compound  space group  system  functional  remark  result
amorphous SiO2 with 4.1 Si-CH3 per nm²  -  one impact of a neutral 35 eV Ar atom, incident along the normal, aimed at a point 0.1 Å from the middle of the widest gap between the top atoms, on a line that passes 1.83 Å from O 1.7 Å below the top and 1.53 Å from O 2.5 Å below the top, slab at 0 K, depths below the host's highest atom, negative above it  r2SCAN molecular dynamics  the total energy wasn't well conserved; one trajectory, not a mean; a learned potential made the glass  net potential-energy increase ΔE<sub>p</sub> after 1 fs -0.03 eV; net potential-energy increase ΔE<sub>p</sub> after 6 fs 0.03 eV; net potential-energy increase ΔE<sub>p</sub> after 11 fs 0.33 eV; net potential-energy increase ΔE<sub>p</sub> after 16 fs 1.21 eV; net potential-energy increase ΔE<sub>p</sub> after 21.1 fs 3.13 eV; net potential-energy increase ΔE<sub>p</sub> after 26.3 fs 5.86 eV
amorphous In-Ga-Zn oxide (In:Ga:Zn = 2:1:1)  -  O atom (bonded to 2 In, 1 Ga and 1 Zn; 2.71 Å from the defect) at an O vacancy holding one H (charge -1; as H on metal; the missing O was bonded to 1 In and 2 Ga; nearest metals Ga at 1.9 Å, Ga at 2.0 Å, In at 2.3 Å, In at 3.0 Å and Zn at 3.5 Å)  DFT-r2SCAN  not checked against measurements; a learned potential made the glass; it may ionize in a larger cell; metals trap two of the electrons, and in HSE06 such forms are almost never as stable as charge +1; without the cell's charged background, about 0.2 eV higher per unit of positive charge; with the core hole its sign may differ  initial-state O 1s binding energy relative to the average for oxygen in the defect-free film 0.45 eV; change in the atom's initial-state O 1s binding energy on introducing the defect -0.05 eV
Ga-site Mg near the a-Al<sub>2</sub>O<sub>3</sub>/a-InGa<sub>3</sub>Zn<sub>2</sub>O<sub>8</sub> interface  -  0.3 Å into the amorphous InGa3Zn2O8 from interface 1, at a site bonded to 4 O  DFT-HSE06  one site in one model  net spin moment, q = -1 0.00 Bohr magnetons; minimum bond length at the Mg atom (Mg–O bond), charge state -1 2.003 Å; IAO partial charge on Mg (charge state -1) 1.66 e
wurtzite GaN  P63mc  Fe on Ga's site next to interstitial F, net spin 3 μB at charge +1 and 4 μB at charge 0, in a metastable form at charge +1  HISS  the same atoms are lower as another defect; the pair isn't bound at some charges; this method missed its lab check  (+1/0) donor level above the valence band 0.22 eV; donor ionization energy (+1/0) 3.84 eV
monoclinic HfO<sub>2</sub>  -  Zr-Si pair (Zr<sub>Hf</sub>–Si<sub>Hf</sub>), charge +1, spin 1/2, about C1 symmetry  DD-PBE0 on HSE06 geometries  -  total spin-up minus spin-down population of the Hf atoms -0.02 electrons; total spin-up minus spin-down population of the O atoms 1.03 electrons; total spin-up minus spin-down population of the Si atoms -0.01 electrons; total spin-up minus spin-down population of the Zr atoms 0.00 electrons
amorphous GeSe  -  reaction Ge-Se + NH3 → Ge-NH2 + H-Se of one molecule with one Ge-Se bond, at one 2.43 Å bond picked for a low transition state, with the attacked Ge bonded to 2 Se and 2 Ge, and the leaving Se to 2 Ge at an angle of 94° to the bond  r2SCAN+rVV10  barely checked against measurements; a learned potential made the glass; probably about 0.2 eV too low, to judge by coupled cluster on molecules; the highest of 2 saddles  transition state energy E<sub>TS</sub> (referenced to the free gas and pristine glass) 1.04 eV; activation barrier ΔE‡ referenced to the molecule's most stable precursor state at the bond 1.40 eV
polar o-phase (Pca21) Hf<sub>0.5</sub>Zr<sub>0.5</sub>O<sub>2</sub> (101) film with 8 layers of metal ions and vacuum on both sides  -  polar axis c, Hf and Zr in alternate planes, with 1 × (O added as a peroxide) on each face per 37 Å² cell  r2SCAN on r2SCAN+rVV10 geometries  not checked against measurements  energy of the parent bulk crystal relative to the bulk monoclinic (P21/c) phase 54.6 meV per cation
a free-standing (100) film of 6 cation layers cut from cubic (fluorite, Fm-3m) CeO2  -  with 1 × (O replaced by NH) on each face per 29 Å² cell  r2SCAN on r2SCAN+rVV10 geometries  not checked against measurements; sensitive to the arrangement of H  magnitude of the vacuum-level step across the film 0.00 eV
amorphous multicomponent oxide with In, Ga and Zn cations in a mole ratio of 2:1:3  -  O atom (bonded to 2 In and 1 Zn; 3.36 Å from the defect) at an O vacancy (charge +2; the missing O was bonded to 2 In and 1 Zn; nearest metals Zn at 2.3 Å, In at 2.3 Å, In at 2.8 Å, In at 3.1 Å and In at 3.2 Å)  LAK on r2SCAN geometries  such values missed their lab check; a learned potential made the glass  nuclear quadrupole coupling constant C_Q of ¹⁷O 5.37 MHz
amorphous multicomponent oxide with In, Ga and Zn cations in a mole ratio of 5:1:6  -  defect-free, quenched sample 6  LAK ΔSCF on r2SCAN geometries  such values missed their lab check; a learned potential made the glass  shift of the mean ΔBE (O 1s − In 3d) from its value in crystalline In<sub>2</sub>O<sub>3</sub> -0.02 eV; change in the mean core-level separation E<sub>b</sub>(O 1s) − E<sub>b</sub>(Ga 2p) compared with the β-Ga<sub>2</sub>O<sub>3</sub> crystal -0.39 eV; shift of the mean ΔBE (O 1s − Zn 2p) from its value in crystalline ZnO -0.38 eV
CdMg<sub>3</sub>Te<sub>4</sub>  No. 215  Sn substitutional on Mg (Sn<sub>Mg</sub>), an ordered alloy, with the pure elements as reservoirs  DFT-HSE06  not checked against measurements  E<sub>form</sub> (E<sub>F</sub> at midgap) 2.55 eV; lowest-formation-energy charge state at midgap 0.00 e; E<sub>f</sub>(q = +2, E<sub>F</sub> = E<sub>VBM</sub>) 0.34 eV; E<sub>f</sub>(q = +1, E<sub>F</sub> = E<sub>VBM</sub>) 1.27 eV; E<sub>f</sub>(q = 0, E<sub>F</sub> = E<sub>VBM</sub>) 2.55 eV
GaN:As (P63mc, [As] = 1.2×10²¹ cm⁻³, 2.78% of N sites)  -  periodic array of neutral dopants, at the undoped r2SCAN lattice, no spin-orbit coupling  HSE06 on r2SCAN geometries  not checked against measurements  relative conduction band velocity at E<sub>F</sub> assuming one electron per dopant (doped over undoped, with the dopant-array band-folding correction) 0.99; conduction-band unfolding weight at the nominal Fermi energy for one electron per impurity 93 %; site-projected CB weight on As (at the filling level for 1 electron/dopant) 0.7 %; fraction of the conduction band on the replaced host atom prior to doping, at the filling level for one electron per dopant 1.8 %
thermal ALD of Mo on Mo(110) from Mo(PhMe)2, then O2, then CH3OH  -  doses: 10 Pa for 2 s then 100 Pa for 10 s then 100 Pa for 10 s, with 5 s purges  a mean-field microkinetic model on r2SCAN+rVV10//rev-vdW-DF2 (worse than guessing on published processes)  this model missed its lab check; depends on steps whose barriers are unknown; the model has no sink for the precursor's carbon, so any that stays limits growth; saturation is unsure, as dense layers rebuild the surface; no growth of Mo, with solid MoO2 favoured; that may be false, as this functional puts deposition too far uphill  net Mo atom uptake per ALD cycle at 300 °C 0.068 atoms/nm²
formation of Al* and Cl* from AlCl* on a NiAl(100) slab with Al termination  -  -  r2SCAN+rVV10//rev-vdW-DF2  this method puts whole depositions too far uphill  reaction energy E<sub>rxn</sub>, non-interacting separate adsorbates -0.38 eV
gas-phase dissociative electron attachment e⁻ + VCp(OH) → VCp⁻ + OH  -  -  B2GP-PLYP-D3(BJ)//ωB97X-D3(BJ)  not checked against measurements; a ground state's spin is unsure  0 K thermochemical limit for the reaction 5.08 eV
Si-I  -  F-C pair (F<sub>i</sub>–C<sub>i</sub>), net spin 1 μB at charge 0 and 0 μB at charge -1  HSE06 + one-dimensional multiphonon theory  from an extrapolated curve; other routes probably dominate; such values missed their lab check badly, and real capture can be far faster  hole-capture cross section of the -1 charge state at room temperature, direct multiphonon process 6e-22 cm²; hole-capture cross section of the -1 charge state at 150 K, direct multiphonon process 8.6e-23 cm²; hole-capture cross section of the -1 charge state at 450 K, direct multiphonon process 4.5e-21 cm²; nonradiative hole capture coefficient at room temperature, direct multiphonon emission, for a centre initially in charge state -1 9.3e-15 cm³/s; activation energy of the hole capture cross section near 300 K for charge state -1 0.11 eV
GaSb (space group F-43m) doped with Se to 1.1×10²¹ cm⁻³ (6.25% substitution of Sb)  -  periodic array of neutral dopants, at the undoped r2SCAN+rVV10 lattice, no spin-orbit coupling  DFT-r2SCAN  not checked against measurements  L-valley energy relative to the conduction band minimum in the undoped host 0.195 eV; L-valley energy relative to the conduction band edge (doped minus undoped) 0.236 eV; E<sub>Δ</sub> − E<sub>CBM</sub> (undoped, valley at k = 0.81 k<sub>X</sub>) 0.559 eV; energy shift upon doping of the conduction valley at 0.81 of the Γ–X distance, measured from the band edge 0.266 eV
vertical heterostructure of one HfSe<sub>2</sub> monolayer on one polar α-In<sub>2</sub>Se<sub>3</sub>-type Al<sub>2</sub>Se<sub>3</sub> monolayer  -  1×1 on 1×1 cells, the polar layer strained to fit, the polar layer's dipole towards HfSe2, which lies on its fourfold side  HSE06 on r2SCAN+rVV10 geometries  not checked against measurements  theoretical E<sub>gap</sub> 0.38 eV
gas-phase proton-transfer reaction WF<sub>6</sub> + HBr → WBrF<sub>5</sub> + HF  -  -  transition-state theory with Eckart tunneling on r2SCAN-D4//ωB97X-D3(BJ)  the same calculation in ωB97M-V missed its lab check on rates; part of the path wasn't followed, so the barrier may be higher  decadic logarithm of the reaction rate constant in cm³ per molecule per second at 100 °C in the high-pressure limit -26.3; decadic logarithm of the reaction rate constant in cm³ per molecule per second at 200 °C in the high-pressure limit -23.4; decadic logarithm of the reaction rate constant in cm³ per molecule per second at 300 °C in the high-pressure limit -21.5; decadic logarithm of the reaction rate constant in cm³ per molecule per second at 400 °C in the high-pressure limit -20.1
corundum (Al<sub>2</sub>O<sub>3</sub>)  -  Zr-Cl pair (Zr<sub>Al</sub>–Cl<sub>O</sub>), charge +1, spin 1/2, about C1 symmetry  r2SCAN on HSE06 geometries  -  total spin-up minus spin-down population of the Al atoms 0.04 electrons; total spin-up minus spin-down population of the Cl atoms 0.05 electrons; total spin-up minus spin-down population of the O atoms 0.23 electrons; total spin-up minus spin-down population of the Zr atoms 0.67 electrons
amorphous InGaZnO<sub>4</sub> quenched at 270 K/ps  -  O atom (neighbours Ga at 1.92 Å (which has 5 O), Zn at 1.94 Å (4 O), Zn at 2.08 Å (5 O), In at 2.36 Å (6 O)), defect-free, quenched sample 7, 1 eV broadening, energy scale calibrated to ZnO's measured peak  r2SCAN with half a core hole  not checked against measurements; a learned potential made the glass  oxygen K-edge photoabsorption cross section at peak 1 of 3 1.14 Mb; O K-edge XANES peak height (absolute cross section, 2nd of 3 peaks) 0.85 Mb; O K-edge XAS peak height (absolute cross section, 3rd of 3 peaks) 0.87 Mb
MoCl<sub>5</sub> adsorbed on the clean Ti(0001) surface  -  coverage 0.84 per nm², intact  r2SCAN+rVV10  this method missed its lab check; the slab's magnetism is unchecked; the slab's magnetism is probably much exaggerated; at best metastable, as a reacted form is lower in r2SCAN+rVV10  adsorption energy, negative when adsorption is favourable -8.86 eV
C_O + H near the interface of amorphous HfO<sub>2</sub> on amorphous In<sub>3</sub>GaZn<sub>2</sub>O<sub>8</sub>  -  2.5 Å into the amorphous In3GaZn2O8 from interface 1  TASK  one site in one model; a metastable level in HSE06; the glass itself may hold the carrier; includes a wider rearrangement of the stack; the same calculation in HSE06 missed its lab check  (+2/+1) charge transition level above the a-In<sub>3</sub>GaZn<sub>2</sub>O<sub>8</sub> VBM 1.99 eV
elementary step AlH<sub>3</sub>I(ads) + Cu(ads) → AlH<sub>2</sub>I(ads) + CuH(ads) on η2-CuAl(001) (Al/Cu termination, axes b < c < a)  -  -  optB88-vdW//rev-vdW-DF2  this method puts whole depositions too far uphill  reaction energy E<sub>rxn</sub>, non-interacting separate adsorbates -0.25 eV
SiH<sub>3</sub> adsorbed on a Co/Si-terminated CoSi(100) slab already carrying 0.6 iPr-dad per nm²  -  1.56 nm² cell, iPr-dad: 1,4-diisopropyl-1,4-diazabutadiene  RPBE//rev-vdW-DF2  the same calculation in rev-vdW-DF2 missed its lab check on clean surfaces; the clean surface's cell may differ in width  adsorption energy difference from the bare surface (positive if weaker) -0.07 eV
As dangling bond (backed by one Al, one Ga and one In) with added OH near the interface of Al2O3 on As-terminated In0.5Ga0.5As(001)  -  1.1 Å into the In0.5Ga0.5As from interface 1, the upper As-terminated (001) face of In0.5Ga0.5As against Al2O3  DFT-HSE06  one site in one model; the site was built around H, so may be tight; a lower structure may be missing; the passivant doesn't stay bonded at the defect; the defect moves or rebonds away from this site; not checked against measurements  passivation energy relative to molecular O<sub>2</sub> and H<sub>2</sub>, E<sub>F</sub> at In<sub>0.5</sub>Ga<sub>0.5</sub>As mid-gap, negative when exothermic -3.38 eV; H<sub>2</sub>O-based passivation reaction energy with 1/2 H<sub>2</sub> by-product (negative if exothermic), Fermi energy at mid-gap of In<sub>0.5</sub>Ga<sub>0.5</sub>As -0.76 eV
amorphous In-Ga-Zn oxide (In:Ga:Zn = 1:3:2)  -  O atom (of those within 4 Å) whose 1s level changes most at an O vacancy holding two H (charge 0)  LAK on r2SCAN geometries  such values missed their lab check; a learned potential made the glass; some sites aren't minima in HSE06; some sites include a lasting rearrangement of the glass  mean abs(C_Q) of ¹⁷O over 8 sites 3.96 MHz; smallest absolute ¹⁷O NQCC (C_Q) of 8 oxygen sites 2.56 MHz; greatest magnitude of C_Q = e²qQ/h for ¹⁷O among 8 sites 5.15 MHz; 1σ scatter of absolute ¹⁷O C_Q values over 8 sites 0.93 MHz
amorphous multicomponent oxide with In, Ga and Zn cations in a mole ratio of 4:2:3  -  O atom (neighbours Ga at 1.87 Å (which has 4 O), Zn at 2.07 Å (5 O), In at 2.12 Å (6 O), In at 2.30 Å (6 O)), defect-free, quenched sample 6, 1 eV broadening, energy scale calibrated to ZnO's measured peak  LAK with a full core hole on r2SCAN geometries  such values missed their lab check; a learned potential made the glass  X-ray absorption onset E<sub>onset</sub> at the O K edge (0.25 Mb criterion) 532.26 eV; center of mass of the O K-edge XAS spectrum between 528 and 548 eV 538.48 eV; energy of the 1st of 4 peaks in the oxygen K-edge X-ray absorption spectrum 534.3 eV; O K-edge NEXAFS peak energy (2nd peak out of 4) 536.0 eV; energy of the 3rd of 4 peaks in the O K-edge XAS spectrum 537.7 eV; oxygen K-edge absorption peak energy (4th of 4 peaks) 545.2 eV
gas-phase oxidative addition Ru(Me-amd)2(CO) + CH3CH2I → Ru(Me-amd)2(C2H5)I(CO)  -  Me-amd: N,N'-dimethylacetamidinate  r2SCAN-D4//ωB97X-D3(BJ)  the same calculation in ωB97M-V missed its lab check on activation energies; backside and radical paths weren't searched  enthalpy of activation at 298 K (singlet pathway, from separated reactants) 34.7 kJ mol⁻¹
amorphous multicomponent oxide with In, Ga and Zn cations in a mole ratio of 1:4:1  -  Ga atom (bonded to 4 O; to 5 O without the defect; 2.45 Å from the defect) at an O vacancy holding two H (charge 0; as two H on metals; the missing O was bonded to 2 Ga and 1 Zn; nearest metals Ga at 1.8 Å, Ga at 2.4 Å, Zn at 2.6 Å, Ga at 3.0 Å and Ga at 3.6 Å)  DFT-r2SCAN  such values missed their lab check; a learned potential made the glass; includes a lasting rearrangement of the glass  ⁷¹Ga quadrupolar coupling constant C_Q -25.0 MHz; electric field gradient asymmetry parameter 0.66
antiparallel bilayer of CdI<sub>2</sub>-structured ZnBr<sub>2</sub> translating from AbC AcB to AbC BaC stacking  -  sites lettered from the bottom, anions in capitals  DFT (LDA)  not checked against measurements; the LDA lacks long-range dispersion  layer-layer binding energy 7.56 meV Å⁻²
zinc-blende GaAs  F-43m  Pt on Ga's site, charge +1, spin 1, about Cs symmetry, nucleus: As with 1 Pt at 2.44 Å and 3 Ga at 2.47 to 2.48 Å, 2.44 Å from the atom with the most spin  DFT-HSE06  the ground state is unsure; sensitive to the k-mesh; the isotropic part lacks core polarization; in a test radical the isotropic part was over 25% off the all-electron value  smallest-magnitude principal value of the ⁷⁵As hyperfine tensor 61.6 MHz; intermediate-magnitude principal value of the ⁷⁵As hyperfine tensor 74.0 MHz; arsenic-75 hyperfine tensor eigenvalue with the largest absolute value 179 MHz